Calculated properties

When the etch step *Hf + *OH + HF(g) → *Hf-F + H2O(g) (HF turning OH into H2O) on aminated monoclinic HfO2(001) with bridging NH2 and OH densities of 3.8 and 3.8 nm⁻² (surface area of 1.06 nm² per cell) is calculated with rev-vdW-DF2//r2SCAN+rVV10 (remark: not checked against measurements; the surface is metastable, as it has a lower form), the activation energy from the adsorbed state is 0.09 eV and the E_TS − E_separated reactants is -0.30 eV.

When a slab model of the cubic ZrO2 (110) surface (Fm-3m, free-standing, 7 cation layers) (clean slab with symmetry constraints) is calculated with HSE06 on r2SCAN+rVV10 geometries (remark: not checked against measurements; keeps its phase only while its symmetry is held; the k-mesh can miss a band edge), the EA (bulk band edge, mean of both faces) is 1.27 eV.

When the chlorine-on-oxygen substitutional defect in amorphous indium-gallium-zinc oxide (In:Ga:Zn molar ratio of 1:1:2) (site-averaged) is calculated with HSE06 (remark: a learned potential made the glass; not checked against measurements), the O vacancy filling energy relative to ½Cl2 (q = +2 empty, q = +1 filled, E_F at the CBM, negative if exothermic) is -2.23 eV.

We ran HSE06-D3(BJ)//r2SCAN+rVV10 with a ωB97M-V cluster correction on the etch step (*O)3Si(OSi(CH3)3) + HCl(g) → (*O)2SiCl(OSi(CH3)3) + *OH (HCl breaking the Si-O back bond) on amorphous SiO2 bearing 2.1 trimethylsiloxy groups and 2.1 OH groups per nm² (Si center with Si-O distances of 1.59, 1.61, 1.65 and 1.65 Å before reaction, 1.65 Å bond cleaved, 1.45 nm² simulation cell) (remark: not checked against measurements; one patch of a glass that a learned potential made; one site of one small amorphous model) and found that its adsorption energy E_ads before reaction (negative = exothermic) is -0.35 eV and its energy change on forming the product from the separated reactants is -0.89 eV.

When O_i in 4H-SiC (4H polytype, charge state -1, S = 1/2, approximately Cs symmetry) is calculated with PBEsol on HSE06 geometries (remark: this charge is never the stable one; probably depends on the cell's size), the total spin-up minus spin-down population of the C atoms is 0.33 electrons, the total spin-up minus spin-down population of the O atoms is 0.01 electrons and the total spin-up minus spin-down population of the Si atoms is 0.67 electrons.

We ran LC-ωPBE-D3(BJ)/SMD//B3LYP-D4 on the conversion of H2O2 and SiH(SiH3)2(OSiH3) to H2O and SiH(SiH3)(OSiH3)2 in an aqueous medium (purely implicit solvation in pure water, undissociated molecules at 1 M) (remark: checked against only a few measurements) and found that its Δ_rG(25 °C) is -516.8 kJ mol⁻¹.

When Na on Ti's site in anatase TiO2 [I41/amd] is calculated with DD-RSH-CAM, the transition level ε(+3/0) measured from the VBM is 1.87 eV, the transition level ε(+3/0) measured down from the CBM is 2.79 eV, the transition level ε(−2/−3) measured from the VBM is 2.05 eV and the transition level ε(−2/−3) measured down from the CBM is 2.61 eV.

We ran one-shot HSE06 on r2SCAN+rVV10 orbitals and geometries on a free-standing (-111) slab of monoclinic (P21/c) Hf0.5Zr0.5O2 with 5 cation layers (interleaved Hf and Zr planes, each face modified by 4 replacement(s) of one O with 2 F per 44 Å² cell) (remark: not checked against measurements) and found that its surface energy per unit area (mean of both faces, relative to the crystal and free HF and H2O at 0 K) is -0.94 J/m², its relative energy ΔE with the bulk m-phase (P21/c) and isolated HF and H2O at 0 K as reference states is -257.4 meV per cation, its substitution energy per O replaced with 2 F, relative to the clean slab, with HF as reactant and H2O as by-product (negative if exothermic) is -1.386 eV and its ionisation energy change ΔIE from the bare film (bulk band-edge reference, two-face average) is 2.68 eV.

We ran r²SCAN on an H that isn't a hydroxyl's at an O vacancy holding one H (charge 0; with one electron trapped on metals) in amorphous In-Zn oxide (In:Zn = 2:1) (remark: not checked against measurements; a learned potential made the glass; such forms are almost never the stable ones; most sites may ionize in a larger cell; some sites aren't minima in HSE06) and found that its average isotropic ¹H HFCC for 4 sites is 81 MHz, its min a_iso(¹H) over 4 sites is 31 MHz, its highest isotropic hyperfine constant a_iso of ¹H across 4 sites is 190 MHz and its spread (1 s.d.) of the isotropic hyperfine constant a_iso of ¹H among 4 sites is 73 MHz.

When a Mo atom (in ClMo; bonded to Cl, and to 4 W of the surface) of the adsorbed product of the step MoCl3* → MoCl2* + Cl* (earlier: MoCl5 dissociates at its bond to Cl, then the fragment gives Cl to the face) on bare (110)-oriented tungsten surface (surface concentration Γ = 0.88 nm⁻²) is calculated with r2SCAN+rVV10 (remark: one Cl had left the Mo atom beforehand, which the equation doesn't show; the product may have lower forms), the d(Mo–Cl) is 2.66 angstrom, the distance from Mo to the nearest surface W atom is 2.48 angstrom, the max. Mo-W bond length (adsorbate-substrate) is 3.06 angstrom and the height h above the top non-H atom of the adsorbate-free slab is 1.9 angstrom.

When gaseous MoCl4I (name: tetrachloroiodomolybdenum) is calculated with ωB97M-V//ωB97X-D3(BJ) (remark: not checked against measurements; probably a little low, as the bonds to iodine come out too short), the vertical electron affinity is 3.98 eV and the VDE (anion) is 4.53 eV.

When RuAl(110) slab with Al/Ru termination and an adsorbed layer of Al atoms (in-plane cell area 1.01 nm²) is calculated with optB88-vdW//rev-vdW-DF2 (remark: not checked against measurements), the integral formation energy per adsorbate at 11.8 nm⁻², Al(s) reference is -0.77 eV and the integral formation energy per adsorbate at 15.8 nm⁻², Al(s) reference is -0.59 eV.

When the protonolysis reaction TiI4(g) + CH3OH(g) → Ti(CH3O)I3(g) + HI(g) is calculated with r2SCAN-D4//ωB97X-D3(BJ) (remark: the same calculation in ωB97M-V missed its lab check on transition metals' reaction enthalpies), the Δ_rH(298 K) is -29.1 kJ mol⁻¹.

We ran HSE06 at r2SCAN's lattice on the (H_i + V_O) complex in zircon-type ZrSiO4 (defect charge -1, C1 point symmetry) and found that its d_min(H–Zr) at the defect is 1.917 angstrom.

We ran r2SCAN+rVV10 on a parallel bilayer of MgCl2 on H-MoTe2 in AbA CaB stacking (sites lettered from the bottom, anions in capitals, strained to a common lattice) (remark: not checked against measurements) and found that its valence-band maximum (VBM) at K vs. vacuum above the slab is -4.943 eV, its layer-projected weight of the valence band maximum (VBM) on layer 1 from the bottom is 100 %, its layer-projected weight of the valence band maximum (VBM) on layer 2 from the bottom is 0.00 %, its conduction band minimum at K relative to the top vacuum level is -3.822 eV, its layer-projected weight of the conduction band minimum (CBM) on layer 1 from the bottom is 100 % and its layer-projected weight of the conduction band minimum (CBM) on layer 2 from the bottom is 0.00 %.

We ran B2GP-PLYP-D3(BJ)//ωB97X-D3(BJ) on the EI fragmentation MgBr(OH) + e⁻ → [OH]⁺ + MgBr + 2e⁻ (gas phase) (remark: not checked against measurements) and found that its minimum energy thermochemically required for the reaction at 0 K is 17.49 eV.

When Re adatom on free-standing 1H-MoS2 monolayer with a θ = 21.8° 5-7 tilt GB featuring S-S bonds is calculated with RPBE on r2SCAN+rVV10 geometries (remark: the same calculation in r2SCAN+rVV10 missed its lab check; a second code binds it more weakly), the depth of the deepest binding site below the free-atom energy (positive if bound) is 6.73 eV.

We ran HSE06 on near-interfacial V_O in an amorphous Al2O3/InGa3Zn2O8 bilayer, both layers amorphous (site in the amorphous Al2O3 film, 5.2 Å off interface 1, CN = 4 (Al)) (remark: one site in one model; one charge is only metastable; this method missed its lab check) and found that its (+1/0) charge transition level above the VBM of amorphous InGa3Zn2O8 is 3.63 eV, its depth of the (+1/0) defect level below the conduction band edge of amorphous InGa3Zn2O8 is -0.77 eV, its (+1/0) charge transition level above the VBM of amorphous Al2O3 is 3.28 eV and its depth of the (+1/0) defect level below the conduction band edge of amorphous Al2O3 is 2.16 eV.

We ran PBE0-D3(BJ)//ωB97X-D3(BJ) on the gas-phase dissociation IrH(chd) → Ir(chd) + H (chd: 1,3-cyclohexadiene) (remark: not checked against measurements) and found that its energy required to break the bond at T = 0 K is 3.70 eV.

When an O atom (of a hydroxyl; neighbours Ga at 1.88 Å (which has 4 O), In at 2.36 Å (5 O); H at 0.993 Å; 0.99 Å from the defect) at an O vacancy holding two H (charge +2; as one H on metal and a hydroxyl; the missing O was bonded to 3 In and 1 Ga; nearest metals Ga at 1.7 Å, In at 2.3 Å, In at 2.6 Å, In at 2.9 Å and In at 3.3 Å) in amorphous In-Ga-Zn-O (In:Ga:Zn = 3:1:1) is calculated with r²SCAN (remark: not checked against measurements; a learned potential made the glass; without the cell's charged background, about 0.2 eV higher per unit of positive charge; with the core hole its sign may differ), the O 1s XPS binding energy shift (initial-state approximation) referenced to the mean of all O sites in the defect-free film is 0.76 eV and the initial-state O 1s core-level binding energy shift relative to the same atom in the defect-free structure is 0.84 eV.

We ran LDA on polar orthorhombic (Pca21) Hf0.5Zr0.5O2 with Gd on 6.25% of the cation sites and compensating vacancies on 1.56% of the O sites ((001) thin film, in-plane biaxial strain -3%, one Hf15Zr15Gd2O63 quasirandom supercell, homogeneous ferroelectric switching along the Pbcm path in which O²⁻ penetrates the cation planes) (remark: not checked against measurements) and found that its ferroelectric switching barrier is 108.8 meV per formula unit, its end-point energy difference of the switching path (final minus initial) at fixed dopant arrangement is 2.0 meV per formula unit and its spontaneous polarisation along c, taken as half the switched charge is 66.5 μC cm⁻².

When single Ru atom on freestanding h-BN monolayer with a 21.8° tilt grain boundary of pentagon-heptagon (5-7) pairs containing B-B bonds (at its adsorption site for approach from above) is calculated with r2SCAN+rVV10 (remark: this method missed its lab check), the height relative to the layer mid-plane (negative below) is 2.13 angstrom.

We ran r²SCAN on an In atom (bonded to 6 O; 3.83 Å from the defect) at an O vacancy holding one H (charge +1; as H on metal; the missing O was bonded to 1 In, 1 Ga and 2 Zn; nearest metals Ga at 2.0 Å, Zn at 2.2 Å, Zn at 2.4 Å, In at 3.0 Å and Ga at 3.1 Å) in InGaZnO4 with an amorphous structure (remark: not checked against measurements; a learned potential made the glass; without the cell's charged background, about 0.2 eV higher per unit of positive charge; with the core hole its sign may differ) and found that its In 1s XPS binding energy shift (initial-state approximation) referenced to the mean of all In sites in the defect-free film is -0.21 eV and its initial-state In 1s core-level binding energy shift relative to the same atom in the defect-free structure is 0.26 eV.

When one added water molecule (whole or as two hydroxyls) in amorphous In-Ga oxide (In:Ga = 3:1) (at a site beside a void where it rests at charge 0 as two hydroxyls, with O bonded to In at 2.08 Å, In at 2.18 Å, and O bonded to Ga at 2.02 Å, In at 2.11 Å) is calculated with HSE06 (remark: a learned potential made the glass; not checked against measurements, and a related check on crystals missed; one site in one model), the relative energy of the two-OH form (intact molecule taken as zero) is -0.38 eV.